Calculated properties

[hybrid DFT (HSE06)] wurtzite aluminum nitride, Zn_Al–C_N pair, charge -1, spin 1/2, about C3v symmetry, nucleus: N with 3 Al at 1.85 to 1.86 Å and 1 Zn at 2.00 Å, 3.3 Å from the atom with the most spin, mean of 3 alike: l = 1 component of the spin population in the atom's PAW sphere = 0.029 electrons
[hybrid DFT (HSE06)] polar orthorhombic hafnium oxide (space group Pca21, No. 29), Lu_Hf, charge 0, spin 1/2, about C1 symmetry, nucleus: O with 3 Hf at 2.05 to 2.15 Å, 2.72 Å from the atom with the most spin (remark: a lower, rearranged state exists; the defect's images may have set the spin's place; the electron may be partly the host's own): l = 1 component of the spin population in the atom's PAW sphere = 0.029 electrons